First-principles data

We ran PBE0-D3(BJ) on r²SCAN+rVV10 geometries on the reaction In-O + CH3OH → In-OCH3 + H-O of one molecule with one In-O bond in In<sub>2</sub>O<sub>3</sub> (amorphous) (mean over 3 typical bonds) (remark: the same calculation in r2SCAN+rVV10 missed its lab check on reaction energies; a learned potential made the glass; the search is unsure in glasses with a metal; many such bonds gave no path; at some sites the attacked bond doesn't fully break; at some sites it includes a lasting rearrangement of the glass) and found that its reaction energy relative to the gas-phase molecule and the pristine glass (negative = exothermic) is 2.89 eV.
We ran rev-vdW-DF2 on CH<sub>3</sub>OH* dissociation to CH<sub>2</sub>OH* + H* on CH<sub>2</sub>CHCH<sub>2</sub>/Mo(321) with 2.7 CH<sub>2</sub>CHCH<sub>2</sub> species/nm² (1.11 nm² cell) (remark: not checked against measurements) and found that its Δ<sub>r</sub>E for separately adsorbed species is -0.56 eV.
When the reaction Sn-O + HCl → Sn-Cl + H-O of one molecule with one Sn-O bond in SnO<sub>2</sub> (amorphous) (at one 1.97 Å bond picked for a low product, with the attacked Sn bonded to 5 O, and the leaving O to 2 Sn at an angle of 142° to the bond) is calculated with r²SCAN+rVV10 (remark: this method missed its lab check on reaction energies; a learned potential made the glass; other bonds change too; the search is unsure in glasses with a metal; the molecule falls apart with no barrier; the attacked bond doesn't fully break), the reaction energy relative to the gas-phase molecule and the pristine glass (negative = exothermic) is -0.51 eV.
We ran rev-vdW-DF2//r²SCAN+rVV10 on the reaction TiCl4 → TiCl3* + Cl* (dissociative adsorption) on clean Nb(110) (1.23 nm² cell) (remark: not checked against measurements; a structure isn't fully relaxed) and found that its reaction energy ΔE, separated reactants → product, at the most favorable site found is -4.19 eV.
We ran RPBE//rev-vdW-DF2 on the decomposition of adsorbed Ni(CH<sub>3</sub>NC(CH<sub>3</sub>)NCH<sub>2</sub>) to an adsorbed Ni atom and adsorbed CH<sub>3</sub>NC(CH<sub>3</sub>)NCH<sub>2</sub> on the Al-terminated (100) surface of NiAl (remark: this method puts whole depositions too far uphill) and found that its Δ<sub>r</sub>E for separately adsorbed species is -0.46 eV.
When the reaction Hf(NH)I3* → HfNI3* + H* on Hf/N-terminated HfN(100) is calculated with optB88-vdW//rev-vdW-DF2 (remark: this method puts whole depositions too far uphill), the Δ<sub>r</sub>E for separately adsorbed species is 0.22 eV.
We ran r²SCAN on r²SCAN+rVV10 geometries on the reaction Si-Si + NH3 → Si-NH2 + H-Si of one molecule with one Si-Si bond in amorphous silicon nitride with excess silicon and 13 at.% incorporated H (SiN:H, simulated as Si<sub>52</sub>N<sub>56</sub>H<sub>16</sub>) (at one 2.43 Å bond picked for a low transition state, with the attacked Si bonded to 3 N and 1 Si, and the leaving Si to 1 H, 2 N and 1 Si at angles of 106°, 110° and 117° to the bond) (remark: the same calculation in r2SCAN+rVV10 missed its lab check on reaction energies; the glass is a bond-switching model; other bonds change too) and found that its reaction energy relative to the gas-phase molecule and the pristine glass (negative = exothermic) is -0.16 eV.
We ran RPBE//rev-vdW-DF2 on cleavage of Si<sub>3</sub>H<sub>8</sub>* into SiH<sub>3</sub>SiHSiH<sub>3</sub>* and H* on CsCl-structured RuSi(110) with Ru/Si termination and 14.4 preadsorbed Si per nm² (0.97 nm² cell) (remark: not checked against measurements; the surface itself rearranges) and found that its Δ<sub>r</sub>E for separately adsorbed species is -0.53 eV.
We ran r²SCAN+rVV10//rev-vdW-DF2 on the reaction AlF2* → AlF* + F* on Al/Ru-terminated RuAl(110) (remark: this method puts whole depositions too far uphill; the slab's lower magnetic state isn't used) and found that its Δ<sub>r</sub>E for separately adsorbed species is 0.44 eV.
When the reaction O-H* + BCl3 + NMe3 → O-BCl2* + NMe3·HCl (first ligand exchange) on (101) face of α-cristobalite (SiO<sub>2</sub>) bearing 4.9 single silanols (≡Si–OH) per square nanometre (1.63 nm² cell) is calculated with rev-vdW-DF2//r²SCAN+rVV10 (remark: not checked against measurements; other bonds change too), the reaction energy after byproduct desorption, relative to the separated reactants is -1.29 eV, the reaction energy ΔE<sub>r</sub> before product desorption, referenced to the separated reactants is -2.48 eV and the gaseous product desorption energy is 1.19 eV.
We ran r²SCAN+rVV10//rev-vdW-DF2 on fluorine loss from adsorbed CH<sub>3</sub>F (CH<sub>3</sub>F* → CH<sub>3</sub>* + F*) on the Si/Ti-terminated C54-TiSi<sub>2</sub>(131) slab with bulk axes a < b < c (remark: not checked against measurements) and found that its Δ<sub>r</sub>E for separately adsorbed species is -2.25 eV.
When the reaction SiH2SiH2SiH2* → SiH2SiH2* + SiH2* on Si-terminated Mo5Si3(110) is calculated with rev-vdW-DF2 (remark: not checked against measurements), the Δ<sub>r</sub>E for separately adsorbed species is 0.22 eV.
When the surface reaction CH<sub>2</sub>CHCHCH<sub>2</sub>(a) → CH<sub>2</sub>CHCHCH(a) + H(a) on the Si termination of hexagonal MoSi<sub>2</sub>(10-11) is calculated with RPBE//rev-vdW-DF2 (remark: not checked against measurements), the Δ<sub>r</sub>E for separately adsorbed species is 0.16 eV.
When the etch step (*Sb)2(*SbBr)GaBr → the surface without it + GaBr(g) (GaBr leaving; once the site has reacted with 1 Br2) on unpassivated GaSb(110) surface (1.58 nm² cell) is calculated with HSE06-D3(BJ)//r²SCAN+rVV10 (remark: not checked against measurements), the reaction energy to the separated products is 2.31 eV and the E<sub>des</sub> of the gaseous product is 1.20 eV.
When the etch step *AsH2 + *AsH → *As + AsH3(g) (AsH3 forming from AsH2 and a neighbouring AsH; once the site has reacted with 3 HCl) on In<sub>0.5</sub>Ga<sub>0.5</sub>As(110) (clean surface) (1.46 nm² cell) is calculated with r²SCAN+rVV10 (remark: not checked against measurements; the alloy is an ordered stand-in; the initial surface may have a lower form; the product's form varies between like surfaces), the energy change to the adsorbed products prior to desorption is 0.78 eV.
We ran r²SCAN+rVV10//rev-vdW-DF2 on CH<sub>3</sub>OH* dissociation to CH<sub>2</sub>OH* and H* on Ir(111) with 1.9 preadsorbed methylcyclopentadienyl groups per nm² (1.61 nm² cell) (remark: not checked against measurements) and found that its Δ<sub>r</sub>E for separately adsorbed species is -0.29 eV.
We ran r²SCAN+rVV10 on the etch step (*Si)2SiCl2 → the surface without it + SiCl2(g) (SiCl2 leaving; once the site has reacted with 1 HCl) on chlorine-passivated Si<sub>0.5</sub>Ge<sub>0.5</sub>(100)-2×1 surface with a single Cl bonded to every dimer atom (at the Si that starts bonded to Cl at 2.06, Cl at 2.07, Si at 2.36 and Si at 2.38 Å, whose 2.36 Å bond breaks, whose 2.38 Å bond breaks, 1.22 nm² cell) (remark: not checked against measurements; includes the strain of a crowded layer; one random arrangement of the alloy; other bonds change too) and found that its energy change to the adsorbed products prior to desorption is 2.23 eV.
When the etch step (*Si)3SiI + I2(g) → (*Si)2SiI2 + *SiI (I2 breaking the Si-Si back bond) on H-terminated Si(111) (one H per surface Si atom) (1.15 nm² cell) is calculated with HSE06-D3(BJ)//r²SCAN+rVV10 (remark: not checked against measurements; a ligand bridges two atoms, which the equation doesn't show; other bonds change too), the ΔE<sub>rxn</sub> from isolated reactants to product is 1.88 eV.
We ran r²SCAN+rVV10 on the reaction C(CH3)3* → H* + CH2C(CH3)2(g) (β-hydride elimination; the group's β H atom goes to the In atom that bore the alkyl) at two bonded surface atoms (In-C(CH3)3 and bare Sb) on otherwise clean InSb(110) (1.80 nm² cell) (remark: not checked against measurements) and found that its reaction energy to the separated products is 1.30 eV.
When the reaction SiH4* → SiH3* + H* on Si-terminated TaSi2(10-12) precovered with 3.9 N(CH3)2 per nm² (1.53 nm² cell) is calculated with r²SCAN+rVV10//rev-vdW-DF2 (remark: not checked against measurements; the layer rearranges into a higher form than its reference, and a lower one may exist; the surface itself rearranges), the Δ<sub>r</sub>E for separately adsorbed species is -0.55 eV.
When the reaction Co(Me-amd)2* + H* → Co(Me-amd)* + HMe-amd* on Co(0001) (HMe-amd: N,N'-dimethylacetamidine, Me-amd: N,N'-dimethylacetamidinate) is calculated with optB88-vdW//rev-vdW-DF2 (remark: this method puts whole depositions too far uphill), the Δ<sub>r</sub>E for separately adsorbed species is 0.50 eV.
When the reaction TaCl5 → TaCl4* + Cl* (dissociative adsorption) on bare Ta(110) (1.23 nm² cell) is calculated with r²SCAN+rVV10 (remark: not checked against measurements; other bonds change too), the energy of reaction, from isolated reactants to product is -6.58 eV.
When the etch step *OH + *OH → *O + H2O(g) (H2O forming from OH and a neighbouring OH; once the site has reacted with 2 HBr) on unpassivated NiO(100) surface (1.38 nm² cell) is calculated with RPBE//r²SCAN+rVV10 (remark: not checked against measurements; no Hubbard U; the initial surface may have a lower form), the reaction energy with the products still adsorbed is 0.71 eV.
When dissociation of adsorbed CH<sub>2</sub>C(O)CHC into CH<sub>2</sub>CCHC* and O* on Al-terminated Ni<sub>2</sub>Al<sub>3</sub>(10-11) is calculated with optB88-vdW//rev-vdW-DF2 (remark: not checked against measurements), the Δ<sub>r</sub>E for separately adsorbed species is -0.67 eV.
When the reaction As-As + HF → As-F + H-As of one molecule with one As-As bond in amorphous As2Se3 (lowest found in a search over such bonds) is calculated with r²SCAN+rVV10 (remark: this method missed its lab check on reaction energies; a learned potential made the glass), the reaction energy relative to the gas-phase molecule and the pristine glass (negative = exothermic) is -0.07 eV.
We ran optB88-vdW//rev-vdW-DF2 on SiBr<sub>2</sub>I(ads) → SiBr<sub>2</sub>(ads) + I(ads) on HfSi(210) (Si termination, b < c < a setting) (remark: not checked against measurements) and found that its Δ<sub>r</sub>E for separately adsorbed species is -0.33 eV.
When AlClI* → AlI* + Cl* on D0₂₃-ZrAl<sub>3</sub>(110), Al-terminated is calculated with optB88-vdW//rev-vdW-DF2 (remark: this method puts whole depositions too far uphill), the Δ<sub>r</sub>E for separately adsorbed species is 0.13 eV.
When decomposition of adsorbed SiClN(CH<sub>3</sub>)<sub>2</sub> to adsorbed N(CH<sub>3</sub>)<sub>2</sub> and adsorbed SiCl on Si/Ti-terminated Ti<sub>5</sub>Si<sub>3</sub>(0001) is calculated with optB88-vdW//rev-vdW-DF2 (remark: not checked against measurements; the program warned about an electronic state), the Δ<sub>r</sub>E for separately adsorbed species is 0.32 eV.
We ran rev-vdW-DF2 on r²SCAN+rVV10 geometries on the reaction Si-OH + CH3OH → Si-OCH3 + H2O of one molecule with one Si-OH bond in amorphous SiO2 with one OH group to six Si (modelled as Si36O75H6) (at one 1.61 Å bond picked as typical, with the attacked Si bonded to 4 O, and the leaving O to 1 H and 1 Si at an angle of 122° to the bond) (remark: the same calculation in r2SCAN+rVV10 missed its lab check on reaction energies; the glass is a bond-switching model) and found that its E<sub>products</sub> − E<sub>reactants</sub> (free molecule and empty glass as reactants, byproduct removed to the gas phase) is 0.11 eV.
When the reaction Ti-O + NH3 → Ti-NH2 + H-O of one molecule with one Ti-O bond in TiSi<sub>2</sub>O<sub>6</sub> (amorphous) (at one 1.79 Å bond picked as typical, with the attacked Ti bonded to 5 O, and the leaving O to 2 Ti at an angle of 120° to the bond) is calculated with r²SCAN+rVV10 (remark: this method missed its lab check on reaction energies; a learned potential made the glass; other bonds change too; the search is unsure in glasses with a metal; the attacked bond doesn't fully break), the reaction energy relative to the gas-phase molecule and the pristine glass (negative = exothermic) is 0.38 eV.
When the etch step (*N)2(*NH)SiF + HF(g) + HF(g) → (*N)(*NH)SiF2 + *NH + HF(g) (HF breaking the Si-N back bond (to *N), with a second HF as the proton's relay) on amorphous Si<sub>3</sub>N<sub>4</sub> substrate covered with NH<sub>2</sub> at 4.3 per nm² and NH at 4.3 per nm² (at the Si that starts bonded to F at 1.61, N at 1.70, N at 1.78 and N at 1.82 Å, whose 1.78 Å bond breaks, 1.16 nm² cell) is calculated with r²SCAN+rVV10 (remark: not checked against measurements; one patch of a glass that a learned potential made; one site of one small amorphous model; the surface is metastable, as it has a lower form), the ΔE on going from isolated reactants to isolated products at the preferred site among those tested is -2.25 eV.
We ran rev-vdW-DF2 on the reaction Pt(cyclo[C(CH2)CHCHCHCH])* → Pt* + cyclo[C(CH2)CHCHCHCH]* on Pt(111) (remark: this method puts whole depositions too far uphill; an adsorbate's ring lies on the surface, and has nearly left its metal) and found that its Δ<sub>r</sub>E for separately adsorbed species is -0.10 eV.